Calculated properties

## Ba2HfTe2S2 (space group I4/mmm, no. 139), 600 K
r2SCAN+rVV10 results
κ_lat: 1.5 W/m-K
monoisotopic lattice thermal conductivity: 1.5 W/m-K
lattice contribution to the thermal conductivity with 100 nm grains: 1.2 W/m-K
thermal diffusivity of the lattice: 1.1 mm²/s
volumetric heat capacity at constant volume: 1.32 MJ/(m³ K)
heat-capacity-weighted relative anharmonic linewidth (% of phonon frequency): 5.7

## Er3CuSnS7 (space group P63, no. 173)
DFT (r2SCAN) results
remark: signs depend on the cell's orientation
SHG coefficient d33: -4.28 pm/V
SHG coefficient d31: -3.94 pm/V